Si2N2O [Cmc21], sinoite structure, axes c < b < a, shear on (100) along [001], other stresses relaxed by PBEsol (remark: the same calculation in r2SCAN missed its lab check) => ideal shear strength (first peak of the true stress) 16.0 GPa